Computed values

With r²SCAN+rVV10, we obtain for the band of the O-H stretch of OH bonded to Hf (2 modes per cell) at the reacting site before the step O-Hf(NEtMe)(OH)2* + H2O → O-Hf(OH)3* + HNEtMe (earlier: Hf(NEtMe)4 binds at O-H and loses NEtMe as HNEtMe, then H2O replaces the grafted group's NEtMe with OH, releasing HNEtMe (twice)) on Q³ α-cristobalite SiO2(101) surface (4.9 SiOH nm⁻²) (in-plane cell area of 1.6 nm²) a mean length of the stretching bonds of 0.960 Å and a Cartesian force constant between the bond's two atoms (along the bond) of 50.6 eV/Å².
With harmonic transition-state theory on rev-vdW-DF2, we obtain for the reaction Rh(C2H4)2(acac)* → Rh(CH3C(O)CHC(CH2)O)(C2H4)2* + H* on Rh(111) precovered with 10.2 H per nm² (1.57 nm² cell, acac: acetylacetonate) (remark: this method missed its lab check on clean surfaces' barriers; may be too fast, as any rise to the separated fragments isn't counted) a log10 of the forward rate constant in s⁻¹ (200 °C) of 9.1, a log10 of the forward rate constant in s⁻¹ (300 °C) of 9.8 and a log10 of the forward rate constant in s⁻¹ (400 °C) of 10.3.